Formula  Symmetry  Case  Functional  Remark  Result
HfAu₂Zn  Fm3̄m  (110) facet, 9.2 Å thick film  WC  -  density of states within about 0.2 eV of the Fermi energy 0.584 states/eV per atom
SnPtSSe₃  Cm  isolated sheet, 1L  HSE06+D3  -  calculated band gap E_g 1.70 eV
CaZnTeO₅  C2/c  neutral Zn-on-Te antisite (Zn_Te), 32-atom host supercell  r2SCAN  doubtful  net magnetic moment of the simulation cell (spin only) 2 μ_B
Ca₂YCu₄Ge₄  C2/m  Hf incorporated on the Ca sublattice (Hf_Ca), 1-in-6 replacement  r2SCAN  -  a-axis lattice constant 7.864 Å; lattice parameter b 13.80 Å; lattice parameter c 4.178 Å; mean distance between the dopant and its 12 nearest neighbours 2.935 Å; change in average atomic volume -1.835 %